DFT results

Within GGA-PBEsol, PdTe2 (#205) is found to have a lowest optical phonon at the zone centre (negative if imaginary) of 52.85 cm⁻¹. Within DFT-LDA, C15 Fe2Zr (#227) is found to have a net magnetic moment of 0.79 μB per atom. In experiments on it, the saturation moment per atom is 1.03 μB (MgCu2 type). C5Hf8 (#166) ((0001) plane strained biaxially by +2%) was studied in r²SCAN, where its density of states within about 0.4 eV of the Fermi level equals 0.377 states/eV per atom, its energy relative to the unstrained cell equals 15.36 meV/atom and its mean in-plane stress, positive in tension equals 7.914 GPa. Within PBEsol+D3(BJ), BrI2PbRb (#47) is found to have a mean electron effective mass of 0.23 electron masses.